Simulation summary

Calculations on the band of the bend of OH bonded to Si (mixed with the bend of CH bonded to two C and Hf; Si-O stretch of O bonded to Hf and Si; the higher in wavenumber of 2 such; one mode per cell) at the reacting site after the step O-H* + Hf(MeCp)2Me(OMe) → O-Hf(MeCp)2(OMe)* + CH4 on α-cristobalite SiO2(101) surface with 4.9 single silanol groups per nm² (1.6 nm² cell) with r2SCAN+rVV10 (remark: not checked against measurements; the product may have lower forms) yield an infrared intensity (per cell, field normal to the surface) of 120 km/mol.